In2Ga2STe3 in R3m, (11-20) surface, 6.2 Å film
functional: HSE
valence band maximum below the vacuum level: 4.91 eV

Sc5TiAs6 in C2/m, point defect V_As⁰ (site 1 of 2), 36-atom supercell, elemental reference states
functional: GGA-PBEsol
ΔE_f: 3.12 eV

GaAlSb2 in C222, neutral Ga interstitial, 24-atom cell, from the pure elements
functional: PBEsol+D3(BJ)
remark: doubtful: it includes the strain energy of another functional's geometry
ΔE_f: 1.34 eV

Ru3Rh2CoAl6 in C2/m, Pd substituting for Ru (site 1 of 2), 1 in 6
functional: GGA-PBEsol
near-Fermi-level density of states (DOS, window half-width ≈ 0.4 eV): 0.304 states/eV per atom

Fe6Pt2PdNi in P4mm
functional: LDA
near-Fermi-level density of states (DOS, window half-width ≈ 0.4 eV): 1.091 states/eV per atom
spin polarisation of the electronic states near the Fermi level: -43.31 %
highest spin magnetic moment among all atomic sites: 2.824 μB

NbWIrO9 in P3, point defect H_i⁰, 36-atom supercell
functional: r²SCAN
near-Fermi-level density of states (DOS, window half-width ≈ 0.4 eV): 0.317 states/eV per atom

CaPtCuGa2 in P4/nmm, (100) face, 4.3 Å slab
functional: GGA-PBEsol
specific surface energy: 1.11 J m-2

LuB2C in Pbam, point defect V_Lu⁰, 32-atom supercell
functional: MS0
near-Fermi-level density of states (DOS, window half-width ≈ 0.4 eV): 0.164 states/eV per atom

Mg2RhBiO6 in R3, point defect V_Mg⁰ (site 2 of 2), 40-atom supercell
functional: GGA-PBEsol
near-Fermi-level density of states (DOS, window half-width ≈ 0.4 eV): 0.428 states/eV per atom

Ca2YAg in P4mm, neutral Ag vacancy, 32-atom cell
functional: r²SCAN
average nearest-neighbor outward relaxation at the defect site: -0.003 angstrom
max. displacement of host atoms: 0.020 angstrom

In3Ga3As4Sb2 in Pm, neutral In vacancy (site 3 of 3), 24-atom cell, from the pure elements
functional: MACE-MPA-0+D3(BJ) (machine-learned potential)
ΔE_f: 1.12 eV

ThSi2-type YSi2, point defect Ga_Si, substitution level 1/36
functional: r2SCAN+SOC
near-Fermi-level density of states (DOS, window half-width ≈ 0.4 eV): 0.400 states/eV per atom